Calculated properties

According to DFT (PBEsol), a Ga dopant on a Ca site (Ga_{Ca}) in pyrochlore calcium pyrotantalate (1 out of 8) has an a of 10.39 angstrom, a mean distance between the dopant and its 2 nearest neighbours of 1.853 angstrom and a change in average atomic volume of -0.597 %.